orthorhombic Ti2Mn2Sn (Cmmm, No. 65) was studied in DFT (r2SCAN), where its field gradient Vzz (Ti) equals -3.36 ×10²¹ V/m², its field gradient's asymmetry (Ti) equals 0.41, its quadrupole coupling size (Ti) equals 20.1 MHz, its highest NQR line (Ti) equals 4.23 MHz, its field gradient Vzz (Mn) equals 3.46 ×10²¹ V/m² and its field gradient's asymmetry (Mn) equals 0.23.

monoclinic C3H10N9NaO5 (Pc, No. 7) was studied in r2SCAN+rVV10, where its shear modulus equals 11.2 GPa, its Young's modulus equals 29.5 GPa, its Poisson ratio equals 0.32, its density equals 1.79 g/cm³, its hydrostatic bulk modulus equals 22.9 GPa and its universal anisotropy index equals 2.7.

monoclinic Rb3YNp2Se6 (C2/m, No. 12) was studied in hybrid DFT (HSE06), where its calculated least direct gap equals 1.91 eV.

Within DFT (r2SCAN), La2OsAgC (P4/mmm) is found to have an interband ε2 (3 eV) of 9.7 and an interband ε2 (5 eV) of 5.9.

Within DFT (r2SCAN), tetragonal Zr2RuPdSb2 (I-42d, No. 122) is found to have a nearest neighbours (Ru–Sb) of 2.72 Å, a nearest neighbours (Zr–Ru) of 2.72 Å and a nearest neighbours (Zr–Pd) of 2.76 Å.

Within DFT (r2SCAN), orthorhombic Nb12RhAu3 (Pmmm, No. 47) is found to have a unscreened plasma energy of free electrons of 2.68 eV, a least unscreened plasma energy over polarisations of 2.58 eV, a lowest plasmon of 15.40 eV, a plasmonic quality −ε1/ε2 at 633 nm of 0.21, a sunlight absorbed by an opaque piece of 32 % and a daylight through a 10 nm film of 12 %.

Within r2SCAN+rVV10, rhombohedral Rb3Sc3USe8 (R-3m, No. 166) is found to have a nearest neighbours (Sc–Se) of 2.73 Å, a nearest neighbours (U–Se) of 2.84 Å and a nearest neighbours (Rb–Se) of 3.40 Å.

tetragonal Cu2BeGeSe4 (I-42m, No. 121) was studied in DFT (r2SCAN), where its interband ε2 (0.5 eV) equals 2.5, its interband ε2 (0.75 eV) equals 3.7, its interband ε2 (1 eV) equals 5.4, its interband ε2 (1.25 eV) equals 4.0, its interband ε2 (1.5 eV) equals 4.6 and its interband ε2 (2 eV) equals 3.5.